Computed values

When Cd2RuZn3 (space group R-3m) is calculated with PBEsol+DMFT, the largest long-lived d-shell local moment in the paramagnetic state is 0.093 Bohr magnetons, the highest instantaneous on-site magnetic moment of the d electrons is 1.320 Bohr magnetons and the mass enhancement factor is 1.089.
When triclinic ScNiF₆ (space group P1̄) (at the lattice parameters of ScPtF₆) is calculated with PBEsol+DMFT, the largest long-lived d-shell local moment in the paramagnetic state is 2.823 Bohr magnetons and the highest instantaneous on-site magnetic moment of the d electrons is 2.850 Bohr magnetons.